At the r²SCAN level, a vacancy of Al in wurtzite AlN (space group P63mc) (charge -3) (remark: such values missed their lab check) shows a N 1s binding-energy shift from the defect-free crystal in the initial-state approximation (average of 3 atoms 2.1 Å from the defect center) of -2.98 eV and a N 1s binding energy shift relative to defect-free bulk in the initial-state approximation (single atom 2.4 Å from the defect centre) of -2.55 eV.

According to r²SCAN, interstitial Si in beta-Si3N4 (space group P63/m) (charge +2) (remark: such values missed their lab check) has a N 1s binding-energy shift from the defect-free crystal in the initial-state approximation (average of 2 atoms 2.1 Å from the defect center) of 2.48 eV, a N 1s binding energy shift from the defect-free crystal in the initial-state approximation, for one atom 2.5 Å from the defect centre (lower value of 2 site types at this distance) of 1.57 eV, a N 1s BE(defective) − BE(pristine), initial state only, single atom, higher-valued of 2 kinds of site at 2.5 Å from the defect centre of 1.65 eV, a N 1s binding energy shift relative to defect-free bulk in the initial-state approximation (single atom 2.8 Å from the defect centre) of 1.03 eV, a N 1s binding energy shift relative to defect-free bulk in the initial-state approximation (single atom 2.9 Å from the defect centre) of 1.08 eV and a N 1s binding energy shift relative to defect-free bulk in the initial-state approximation (single atom 3.0 Å from the defect centre) of 1.33 eV.

According to r²SCAN, a substitutional Si impurity at the N site in GaN (charge state -1) (remark: such values missed their lab check) has an average initial-state N 1s core-level shift (CLS, binding-energy scale) from pristine bulk for 5 atoms in the shell 3.3 Å from the defect center, lower in value of the shell's 2 environments of -0.51 eV and a N 1s BE(defective) − BE(pristine), initial state only, 6-atom mean for the higher-valued of 2 kinds of site at 3.3 Å from the defect centre of -0.46 eV.

At the r²SCAN level, an O vacancy in sinoite (Si2N2O) (charge state -2) (remark: such values missed their lab check) shows a N 1s binding energy shift from the defect-free crystal in the initial-state approximation, for one atom 2.5 Å from the defect centre (lower value of 2 site types at this distance) of -1.42 eV, a N 1s BE(defective) − BE(pristine), initial state only, single atom, higher-valued of 2 kinds of site at 2.5 Å from the defect centre of -1.01 eV, a N 1s binding energy shift relative to defect-free bulk in the initial-state approximation (single atom 2.6 Å from the defect centre) of -1.12 eV, a N 1s binding energy shift relative to defect-free bulk in the initial-state approximation (single atom 2.7 Å from the defect centre) of -2.07 eV, a N 1s binding energy shift from the defect-free crystal in the initial-state approximation, for one atom 2.8 Å from the defect centre (lower value of 2 site types at this distance) of -2.15 eV and a N 1s BE(defective) − BE(pristine), initial state only, single atom, higher-valued of 2 kinds of site at 2.8 Å from the defect centre of -1.36 eV.